Simulation summary

[PBEsol with a finer k-mesh on r2SCAN+rVV10 geometries] short-circuited TiB2(0001)/Hf0.5Zr0.5O2(001)/TiB2(0001) capacitor with a polar Pca2_1 film and Ti-terminated electrodes, 8 cation planes thick, ordered alloy, AlB2-type TiB2 strained to fit the film, abrupt single-domain model, polarization counted from cubic fluorite, polarized from bottom to top, with one O moved from the film's outermost layer into the electrode at the top interface, one per 79 Å², neutral cell (remark: the same calculation in r2SCAN+rVV10 missed its lab check; includes a change in the film far from the defect): ΔE for O transfer (film → electrode) = 6.29 eV
[PBEsol on HSE06 geometries] 4H-SiC, Ir_i defect, 4H polytype, charge 0, spin 1/2, about C1 symmetry, nucleus: Ir with 3 C at 1.93 to 2.15 Å and 5 Si at 2.14 to 2.60 Å, part of the defect, 1.93 Å from the atom with the most spin (remark: transition-metal guests' couplings missed their lab check; much of the isotropic part may be the PAW potential's error; the PAW potential made test molecules' isotropic parts too large; the orbital term is left out, and may be large; the isotropic part lacks core polarization): isotropic hyperfine constant a_iso of iridium-193 = -25.5 MHz
[RPBE//r2SCAN+rVV10] F- and NH-bearing amorphous Si3N4, restructured, with 1.7 N/nm² swapped for 3 F apiece, removal of one surface atom as SiF4(g), 1.16 nm² cell (remark: not checked against measurements; a rebuilt layer, which a real surface needn't reach; an upper bound; one patch of a glass that a learned potential made): removal energy of the most easily removed site found, with surface species providing any ligands = 1.93 eV
[DD-PBE0 on HSE06 geometries] α-Al2O3 in R-3c, nearest-neighbor Y_Al–La_Al pair, charge -1, spin 1/2, about C1 symmetry: total spin population on the Al atoms = 0.08 electrons, total spin population on the La atoms = 0.23 electrons, total spin population on the O atoms = 0.38 electrons, total spin population on the Y atoms = 0.30 electrons
[PBEsol] perovskite SrTiO3 with 2 Na for Sr and 1 O vacancy in 8 formula units, lowest arrangement found, stress-free, space group P1, pseudocubic axes a ≤ b ≤ c, single domain at 0 K and fixed strain (remark: the same calculation in r2SCAN+rVV10 missed its lab check; seems to include a switch that may be irreversible; the cell is polar, so this may be a frozen ferroelectric's response; its symmetry isn't settled; omits the quantum motion that keeps real SrTiO3 non-polar): a-axis large-signal dielectric constant κ for a ±1 MV/cm field swing = 196, field-induced polarization along a at 1 MV/cm (stiffer sense) = 13.46 μC/cm², dielectric energy density under 1 MV/cm applied in the less polarizable sense along a = 4.97 J/cm³, ΔPa at E = 1 MV/cm (softer polarity) = 21.06 μC/cm², a-axis stored energy density U at 1 MV/cm for the softer polarity = 6.20 J/cm³
[r2SCAN ΔSCF on r2SCAN+rVV10 geometries] TiO2(101) (anatase, clean surface), N atom (in C4H12HfN2; bonded to 2 C and Hf, and to Ti of the surface) of the adsorbed product of the step Hf(NMe2)3* → Hf(NMe2)2* + NMe2* (earlier: Hf(NMe2)4 dissociates at its bond to NMe2), coverage 0.86 per nm² (remark: its lab check passed, but had no case like this; the product may have lower forms): EB(N 1s) (adsorbate-free surface E_vac = 0, calibrated to one experimental line) = 403.32 eV
[r2SCAN] cubic WN in Pm-3m, Ga_N defect, rich limits set by the pure elements or spontaneous vacancies, ignoring other compounds (remark: not checked against measurements): defect formation energy of dissolved Ga, W-rich chemical potentials, bulk Ga reference = 2.63 eV, defect formation energy of dissolved Ga, N-rich chemical potentials, bulk Ga reference = 3.59 eV
[DD-PBE0 on HSE06 geometries] ordered Hf0.5Zr0.5O2 in Pc, nearest-neighbor F_O–F_O pair, polar orthorhombic phase, Hf and Zr in alternate (001) planes, charge +1, spin 1/2, on the O site with 1 Hf and 2 Zr at a mean 2.11 Å and the O site with 2 Hf and 1 Zr at a mean 2.11 Å, about C1 symmetry, nucleus: F with 2 Zr at 2.18 to 2.30 Å, 1 Hf at 2.23 Å and 1 O at 2.47 Å, part of the defect, 2.18 Å from the atom with the most spin (remark: this charge is never the stable one): ¹⁹F isotropic hfc constant = -1.00 MHz, axial component b of the fluorine-19 hyperfine interaction (A∥ = a_iso + 2b) = 13.3 MHz, spin-up minus spin-down electron count in the atom's Voronoi cell = 0.028 electrons
[HSE06] cubic C in Fd-3m, Na_C defect, charge -1, spin 1, about C2v symmetry, nucleus: Na with 12 C at 1.87 to 2.57 Å, part of the defect, 1.87 Å from the atom with the most spin: CQ(²³Na) = -9.39 MHz, EFG asymmetry (Vxx − Vyy)/Vzz = 0.06, spin-up minus spin-down electron count in the atom's Voronoi cell = 0.102 electrons, Ns↑ − Ns↓ in the atom's PAW sphere = -0.004 electrons, integrated p spin density inside the atomic PAW sphere = 0.084 electrons
[PBEsol] Pca2₁ HfO2 with 12.5% Ce on the cation sites, (111) film at +2% biaxial strain, one quasi-random Hf28Ce4O64 cell, lowest unconstrained path found for polarization reversal in 32 formula units (remark: not checked against measurements): activation barrier for ferroelectric switching = 29.9 meV per formula unit
[r2SCAN] InAs in F-43m, under a constant hydrostatic pressure of 8 GPa, in tension along [100], other stresses relaxed, stress and strain counted from the hydrostatic state (remark: on a k-mesh that may miss the band edges): theoretical E_gap (tensile strain = 12.5%) = 0.00 eV, theoretical E_gap (tensile strain = 15%) = 0.00 eV, theoretical E_gap (tensile strain = 17.5%) = 0.00 eV
[r2SCAN] Al3Sc in Pm-3m, L12 structure, in compression along [110], other stresses relaxed (remark: past the first instability in r2SCAN): true stress in compression at 18% strain = 78.7 GPa, true stress in compression at 20% strain = 94.9 GPa, true stress in compression at 22% strain = 112.6 GPa, true stress in compression at 24% strain = 133.5 GPa, true stress in compression at 26% strain = 158.2 GPa, true stress in compression at 28% strain = 184.1 GPa